Crystal  Symmetry  Case  Theory  Remark  Result
AbA CaC BcB CbC stacked WS₂ multilayer (layer number N = 4)  -  stacking notation starts at the bottom, capitals mark anions  DFT-LDA  not checked against measurements  Δz between the facing atomic planes of layers 1 and 2 (bottom layer = 1) 2.937 Å; Δz between the facing atomic planes of layers 2 and 3 (bottom layer = 1) 2.941 Å; Δz between the facing atomic planes of layers 3 and 4 (bottom layer = 1) 2.944 Å
the gas-phase dissociative electron attachment e⁻ + SiH3(NEt2) → SiH3⁻ + NEt2  -  -  B2GP-PLYP-D3(BJ)//ωB97X-D3(BJ)  not checked against measurements  thermodynamic threshold energy at 0 K 2.50 eV
4H-SiC  P63mc  Ni on C's site, 4H polytype, quasi-cubic (k) C site, charge +2, Ni relaxed off the site, like an interstitial beside a vacancy, no free-carrier scattering, 1e20 defects/cm³  r2SCAN + T-matrix and Boltzmann transport  this method missed its lab check on dopants that give free carriers; the defect's scattering is probably a little low  average inverse relaxation time for phonon-defect scattering at 2 THz 1.4 ns⁻¹; average inverse relaxation time for phonon-defect scattering at 3 THz 86 ns⁻¹; average inverse relaxation time for phonon-defect scattering at 4 THz 60 ns⁻¹; average inverse relaxation time for phonon-defect scattering at 6 THz 220 ns⁻¹; average inverse relaxation time for phonon-defect scattering at 8 THz 160 ns⁻¹; average inverse relaxation time for phonon-defect scattering at 12 THz 150 ns⁻¹
cobalt metal (Co)  #194  freestanding nanowire (growth direction [21̄1̄0], diameter 1.27 nm), 30 atoms/cell  RPBE on rescaled PBEsol geometries  not checked against measurements  E − E_bulk per atom at 0 K 0.466 eV/atom; excess energy normalized by the nominal surface area at 0 K 2.18 J m-2
otherwise clean 2×1 surface of fully strained Si₀.₅Ge₀.₅(001) on Si, in-plane strain −2.0%  -  reaction GeH2* → GeH* + H* (decomposition of an adsorbed fragment; the group's H moves to a surface Ge atom that is bonded to its site) bridging neighbouring atoms of two dimers in one row (Si and Si), slab model with a 2.36 nm² lateral cell  transition-state theory on RPBE//r2SCAN+rVV10  r2SCAN+rVV10 missed its lab check on barriers; a state with two lone dangling bonds may have a lower, spin-polarized form; one random arrangement of the alloy  log10 of the rate coefficient for crossing the barrier, in s⁻¹, at 400 °C 7.1; log10 of the rate coefficient for crossing the barrier, in s⁻¹, at 600 °C 8.5; log10 of the rate coefficient for crossing the barrier, in s⁻¹, at 800 °C 9.3; log10 of the rate coefficient for crossing the barrier, in s⁻¹, at 1000 °C 9.9
indium gallium zinc oxide (InGaZnO₄)  #10  In_Zn, Ga and Zn ordered in rows, charge +1, atom: O with 4 In at 2.06 to 2.19 Å, 2.1 Å from the defect  r²SCAN  -  ground-state q_Bader(O) -1.28 e; defect-induced change in the Bader charge on oxygen 0.00 e
GaAs  F-43m  Ti on Ga's site at the extrinsic stacking fault on (111), charge +1  r2SCAN (VASP)  -  QTAIM charge of Ti in the site adjacent to the fault plane 1.5 e; d_min(Ti–As) at the site closest to the fault plane 2.479 Å; off-center displacement of Ti at the site closest to the fault plane 0.04 Å; Q_Bader(Ti), far from the fault 1.5 e; distance from Ti to its nearest As neighbor in the bulk-like region far from the fault 2.477 Å; distance of the Ti atom from its ideal site in the bulk-like region far from the fault 0.01 Å
the aqueous cleavage of the Si-O bond of Si(OSiH3)3-OH (a cluster model of SiO2) by H3PO4  -  3 further explicit waters, etchant at 1 mol/L, associative path  ωB97M-V/SMD//B3LYP-D4  this method missed its lab check  G(reactant complex) − G(separated reactants) at 25 °C 22.8 kJ mol⁻¹; relative Gibbs energy of TS1 (Si-O formation, 25 °C, separated reactants taken as zero) 56.5 kJ mol⁻¹; relative Gibbs energy of intermediate 1 (adduct, 25 °C, separated reactants = 0) 52.5 kJ mol⁻¹; Gibbs free energy change from the isolated reactants to the second transition state (hydrogen transfer) at 25 °C 69.3 kJ mol⁻¹; free energy of intermediate 2 (an adduct) with respect to the isolated reactants at 25 °C 57.9 kJ mol⁻¹; G_rel of the 3rd TS (Si-O bond-breaking step, T = 25 °C, zero at isolated reactants) 60.5 kJ mol⁻¹
the gas-phase reaction Zn(CF3)Cl → ZnCl + CF3  -  -  a collision-limit estimate on ωB97M-V//PBE0-D3(BJ)  not checked against measurements  log10 of the upper-bound first-order rate constant (s⁻¹) in the high-pressure limit at 200 °C -15.0; log10 of the upper-bound first-order rate constant (s⁻¹) in the high-pressure limit at 300 °C -9.2; log10 of the upper-bound first-order rate constant (s⁻¹) in the high-pressure limit at 400 °C -5.1
amorphous SiO2 with 4.1 OH per nm²  -  reaction O-H* + Ru(EtCp)2 → O-Ru(EtCp)* + EtCpH (Ru(EtCp)2 = bis(ethylcyclopentadienyl)ruthenium) at a full inhibitor layer of butyltrihydroxysilane (bound by Si(nBu)(OH)3 + H* → SiC4H11O2* + H2O; 2.8 per nm²), less one molecule per cell,, 1.45 nm² cell, gas at 10 Pa  transition-state theory on rev-vdW-DF2//r2SCAN+rVV10  not checked against measurements; one patch of a glass that a learned potential made; the separated products may be too high; the slab has a lower form; with estimated vibrations  activation energy from the local Arrhenius slope for gaseous product desorption at 250 °C 1.00 eV; log10 k_des (k_des in s⁻¹) for the gaseous product at 250 °C 8.1
Pd2Si  P-62m  F migration by the interstitial mechanism, in the fastest direction, along [001]  r2SCAN + harmonic transition-state theory  not checked against measurements  log10 of the diffusion coefficient in m²/s at 100 °C -24.7; log10 of the diffusion coefficient in m²/s at 400 °C -16.5; log10 of the diffusion coefficient in m²/s at 800 °C -12.7; activation energy for diffusion from the Arrhenius slope at 400 °C 1.36 eV; log10 of the diffusion pre-exponential factor D0 (m²/s) at 400 °C -6.3
C  Fd-3m  recoiling C atom, bonded to 4 C, 184-atom cell at 0 K, kicked along [-1 -0.52 -0.09], 43° from pointing at a bonded neighbour, on a line that passes 0.8 Å from the C atom 2.4 Å ahead, one trajectory after a recoil of 39.1 eV  r2SCAN molecular dynamics  -  E_pot(t = 2.25 fs) − E_pot(perfect crystal) 6.28 eV; E_pot(t = 3.17 fs) − E_pot(perfect crystal) 10.37 eV; E_pot(t = 5.17 fs) − E_pot(perfect crystal) 14.73 eV; E_pot(t = 7.45 fs) − E_pot(perfect crystal) 19.25 eV; E_pot(t = 10.75 fs) − E_pot(perfect crystal) 26.04 eV; E_pot(t = 15.98 fs) − E_pot(perfect crystal) 25.27 eV
amorphous In-Zn oxide (In:Zn = 1:5)  -  O atom (bonded to 1 In and 3 Zn; 2.97 Å from the defect) at interstitial H (charge +1; as a hydroxyl; nearest metals Zn at 2.3 Å, Zn at 2.4 Å, Zn at 2.4 Å, Zn at 2.5 Å and Zn at 2.9 Å)  HSE06 on r2SCAN geometries  such values missed their lab check; a learned potential made the glass; includes a lasting rearrangement of the glass  ¹⁷O C_Q 2.60 MHz
gas-phase dissociation Ru(MeCp)(NH2) → Ru(MeCp) + NH2  -  -  PBE0-D3(BJ)//ωB97X-D3(BJ)  not checked against measurements  energy required to break the bond at T = 0 K 3.92 eV
Cl dopant at the O site of amorphous In-Zn-O with cation ratio In:Zn = 2:1  -  charge -1, as a chloride ion, with two electrons trapped near it, with Cl bonded to In at 2.56 Å, In at 2.70 Å, In at 2.83 Å, In at 3.00 Å  r²SCAN  a learned potential made the glass; in a larger cell the conduction band may take its electrons  wavenumber of the highest harmonic normal mode of the defect in a frozen host 244 1/cm; Bader charge of that Cl -0.68 e
reaction RhCp(CO)2* → Rh(cyclo[CCHCHCHCH])(CO)2* + H* on Rh(111) precovered with 1.9 (Cp) per nm²  -  slab area 1.57 × 10⁻¹⁴ cm² per cell  harmonic transition-state theory on RPBE//rev-vdW-DF2  may be too fast, as any rise to the separated fragments isn't counted  log₁₀ of the forward rate constant kf (s⁻¹) at 200 °C 2.7; log₁₀ of the forward rate constant kf (s⁻¹) at 300 °C 4.4; log₁₀ of the forward rate constant kf (s⁻¹) at 400 °C 5.6; log10 of the reactive sticking probability at 300 °C, assuming no blocking by the layer -6.0
monoclinic HfO2  P21/c  interstitial H next to interstitial H, charge +1, spin 1/2, about C1 symmetry, nucleus: Hf with 7 O at 2.03 to 2.28 Å, 3.55 Å from the atom with the most spin  PBEsol on HSE06 geometries  hardly checked against measurements for such a metal; this charge is never the stable one; the orbital term is left out, and may be large; the isotropic part lacks core polarization  Hf-177 isotropic HFCC 10.4 MHz; axial part (A∥ − A_iso)/2 of the ¹⁷⁷Hf hyperfine tensor -0.44 MHz
Pca2_1 Hf₀.₅Zr₀.₅O₂ (001) slab in vacuum (6 cation layers)  -  polar axis c, Hf and Zr in alternate planes, at -3% biaxial strain, with 1 × (OH⁻ added on the positive face and H⁺ added on the negative face) per 25 Å² cell  r2SCAN+rVV10  not checked against measurements  surface energy (mean of both faces, relative to the equally strained crystal and free H2O at 0 K) 1.5 J m-2; energy relative to the bulk monoclinic (P21/c) phase without strain and free H2O at 0 K 521.5 meV per cation; excess energy of the equally strained parent bulk over the zero-strain bulk monoclinic polymorph (P21/c) 136.7 meV per cation
Σ57 (871)[-111] symmetric tilt grain boundary in fcc Al  -  -  r²SCAN  may depend on the cell's size  distance from the centre of the largest interstitial void to the nearest atomic nucleus 2.17 Å
reaction [Ir(OH)₃(H₂O)₃](aq) ⇌ [Ir(OH)₄(H₂O)₂]⁻(aq) + H⁺(aq)  -  -  ωB97M-V/SMD//B3LYP-D4 with 12 explicit outer waters plus a DLPNO-CCSD(T) correction found without them  the same calculation in ωB97M-V/SMD missed its lab check; the method's mean absolute error on like measurements is 1.9 log units  acid dissociation constant (pKa) at 25 °C 10.6
aqueous reaction of H₂SO₄ with Si(NH₂)₂(OH)–NHSiH₃ (a molecular model of silicon nitride) to cleave the Si–N linkage  -  associative route in 1 M pre-associated etchant with 3 extra explicit solvent waters  r2SCAN-D4/SMD//B3LYP-D4  this method missed its lab check; the change with temperature is unreliable; probably overstates the barrier, as another protonated group would leave first; ωB97M-V's Si-N barriers are far below those from measured etch rates  base-10 logarithm of the per-bond Eyring rate in s⁻¹ at 80 °C and a pre-associated etchant concentration of 1 mol L⁻¹ 6.7; base-10 logarithm of the per-bond Eyring rate in s⁻¹ at 160 °C and a pre-associated etchant concentration of 1 mol L⁻¹ 7.8
elemental silicon-I  -  Pt_Si, lowest formation energy configuration for each q  HSE  the spin is unsure  change in defect formation energy at -1.5% volumetric strain under hydrostatic deformation, charge state 0 -21 meV; change in defect formation energy at +1.5% volumetric strain under hydrostatic deformation, charge state 0 18 meV; ΔEf at -2% biaxial strain in the (001) plane, lowest-energy defect orientation, q = 0 -388 meV; ΔEf at +2% biaxial strain in the (001) plane, lowest-energy defect orientation, q = 0 -136 meV; change in defect formation energy at -1% strain under uniaxial stress along [110] for charge state 0, most favorable orientation -86 meV; change in defect formation energy at +1% strain under uniaxial stress along [110] for charge state 0, most favorable orientation -97 meV
β-Si₃N₄(0001) surface terminated with 6.0 NH₂ and 6.0 NH per nm²  -  band of the rock of NH2 bonded to Si (mixed with the rock of CH3 bonded to Si; one mode per cell) at the reacting site after the step N-H* + SiMe3Cl → N-SiMe3* + HCl, computational cell 1.5 nm² in area  rev-vdW-DF2  such values missed their lab check in r2SCAN+rVV10; the product may have lower forms  harmonic frequency 830 1/cm
a free-standing (001) film of 2 cation layers cut from polar orthorhombic (Pca21) ZrO2  -  polar axis c, 1×2 cell, with 1 × (O²⁻ added on the positive face and O²⁻ taken off on the negative face) per 53 Å² cell, faces named by its polarization as cut  LDA on r2SCAN+rVV10 geometries  not checked against measurements; the film left that phase as it relaxed, and what it became depends on the search; rough, as the bare film leaves this phase  per-pair energy of adding charges to the surfaces of the bare film (negative means energetically favourable) 0.016 eV
first transition state in the aqueous cleavage of the Si-O bond of Si(OH)3-OH by NH2O⁻  -  3 further explicit waters, etchant at 1 mol/L, associative path; at this point: Si-O forms  ωB97M-V/SMD//B3LYP-D4  -  Si-O WBO (bond to leaving group) 0.61; IAO net charge q(Si) of the central atom 1.87 e; partial charge on the leaving oxygen from intrinsic atomic orbital analysis -0.91 e; forming-bond Si–O Wiberg index 0.25
Cl interstitial in amorphous In-Ga-Zn-O (In:Ga:Zn = 1:3:6)  -  at a site where it relaxes in charge state -1 to a chloride ion with Cl–Zn bond lengths of 2.41, 2.41 and 2.48 Å, Fermi level at the CBM, relative to ½Cl₂  HSE  a learned potential made the glass; not checked against measurements; one site in one model; includes a lasting rearrangement of the glass  charged-state formation energy (q = -1) -1.28 eV
phosphosilicate glass (PSG) with P:Si = 1:8 (Si₃₂P₄O₇₄ model)  -  one H2O molecule  transition-state theory on rev-vdW-DF2 on r2SCAN+rVV10 geometries  not checked against measurements; the glass is a bond-switching model; uncertain by an order of magnitude or more; a real film may be far more permeable; in some cells a lower path may be missing, or one of the path's saddles is unconfirmed, so the barrier may be too low  common logarithm of the infinite-dilution permeability in mol m⁻¹ s⁻¹ Pa⁻¹ at T = 200 °C (median of 5 supercells) -19.5; common logarithm of the infinite-dilution permeability in mol m⁻¹ s⁻¹ Pa⁻¹ at T = 400 °C (median of 5 supercells) -18.3; common logarithm of the infinite-dilution permeability in mol m⁻¹ s⁻¹ Pa⁻¹ at T = 900 °C (median of 5 supercells) -16.9
gas-phase reaction SiCl3OCH(CH3)2 → CH3CHCH2 + SiCl3OH  -  -  PBE0-D3(BJ)  -  absolute value of the TS imaginary frequency 1149 1/cm; carbon-hydrogen distance in the activated complex (bond being broken) 1.224 Å; carbon-oxygen distance in the activated complex (bond being broken) 2.225 Å; oxygen-hydrogen distance in the activated complex (bond being formed) 1.508 Å
perovskite BaTiO₃ with 1 Al and 1 Ta both substituting for Ti per 8 formula units  -  most favorable arrangement found, cell and ions relaxed, space group Cm (No. 8), referred to pseudo-cubic axes a ≤ b ≤ c  GGA-PBEsol  the same calculation in PBEsol on the r2SCAN+rVV10 structure missed its lab check  ε∞,aa 5.80; electronic dielectric constant ε∞ along b 5.80; clamped-ion dielectric constant in the c direction 5.74
gas-phase ion-pair formation e⁻ + B(CH2Ph)Cl2 → B(CH2Ph)Cl⁺ (rearranged) + Cl⁻ + e⁻  -  -  PBE0-D3(BJ)//ωB97X-D3(BJ)  not checked against measurements  thermodynamic threshold energy at 0 K 7.82 eV
W(110) with 3.5 F/nm² on the terrace  -  etch step *WO2F + *F → WO2F2(g) (the W is an adatom, and takes F from the terrace), periodic surface cell, 1.13 nm² in area  r2SCAN+rVV10  other bonds change too; the saddle may be that of another motion  Bader charge of the reacting F atom in the activated complex -0.69 e
amorphous 1:4:1 indium-gallium-zinc oxide  -  O atom (bonded to 2 Ga and 1 Zn; 2.90 Å from the defect) at interstitial H (charge +1; as a hydroxyl; nearest metals Ga at 2.4 Å, Ga at 2.6 Å, In at 2.6 Å, Ga at 2.8 Å and Ga at 2.9 Å)  r²SCAN  such values missed their lab check; a learned potential made the glass; includes a lasting rearrangement of the glass  ¹⁷O C_Q 4.63 MHz; EFG tensor asymmetry 0.47